Calculated properties

Within r²SCAN+rVV10, Cs3Tm3NpS8 (R-3m) (remark: 4f levels left out) is found to have a theoretical band gap including spin-orbit coupling of 1.33 eV.
Within HSE06, K2PmBiSe4 (P2/m) (remark: 4f levels left out) is found to have a theoretical band gap including spin-orbit coupling of 2.01 eV and a theoretical E_g^dir (with SOC) of 2.04 eV.
Within r²SCAN, Li7NpS6 (R3) is found to have a theoretical band gap including spin-orbit coupling of 0.60 eV.
Zr5Au3 (P4/mmm) was studied in r²SCAN, where its theoretical band gap including spin-orbit coupling equals 0.00 eV.
Within HSE06, AcTcO4F2 (P1) is found to have a theoretical band gap including spin-orbit coupling of 4.86 eV and a theoretical E_g^dir (with SOC) of 4.90 eV.
Within r²SCAN+rVV10, Rb2IrBrCl5 (I4mm) is found to have a theoretical band gap including spin-orbit coupling of 0.07 eV.
Within HSE06, Na3ErBi2Se6 (C2/m) (remark: 4f levels left out) is found to have a theoretical band gap including spin-orbit coupling of 1.74 eV and a theoretical E_g^dir (with SOC) of 2.02 eV.
Rb3Dy3NpS8 (R-3m) was studied in r²SCAN+rVV10 (remark: 4f levels left out), where its theoretical band gap including spin-orbit coupling equals 1.33 eV.
Within r²SCAN+rVV10, Tl3Sm2BiSe6 (C2/m) (remark: 4f levels left out) is found to have a theoretical band gap including spin-orbit coupling of 0.53 eV and a theoretical E_g^dir (with SOC) of 1.24 eV.
Within HSE06, PbTmCuSe3 (Pnma) (remark: 4f levels left out) is found to have a theoretical band gap including spin-orbit coupling of 1.57 eV and a theoretical E_g^dir (with SOC) of 1.86 eV.
Within r²SCAN, Cs3NaIrO6 (R-3c) is found to have a theoretical band gap including spin-orbit coupling of 0.16 eV.
Cs3IrBr7 (P4/mbm) was studied in r²SCAN+rVV10, where its theoretical band gap including spin-orbit coupling equals 0.41 eV.
Eu2HoTaO6 (P21/c) was studied in HSE06 (remark: 4f levels left out), where its theoretical band gap including spin-orbit coupling equals 1.82 eV.
Within HSE06, HoBi2O4I (P4/mmm) (remark: 4f levels left out) is found to have a theoretical band gap including spin-orbit coupling of 1.77 eV and a theoretical E_g^dir (with SOC) of 2.02 eV.
CuIrF6 (C2/c) was studied in r²SCAN, where its theoretical band gap including spin-orbit coupling equals 0.41 eV.
Within HSE06, Na2NdBiS4 (P2/m) (remark: 4f levels left out) is found to have a theoretical band gap including spin-orbit coupling of 2.12 eV and a theoretical E_g^dir (with SOC) of 2.36 eV.